Simulation summary

cubic AlSb (aluminum antimonide) (F-43m, No. 216), W(Al) center, defect charge +1, spin magnetic moment 2 μB / PBEsol / W–Sb distance to the 4 nearest Sb neighbors 2.64 angstrom / W–Sb bond-stretching stiffness for each of the 4 Sb atoms closest to W 8.5 eV/Å²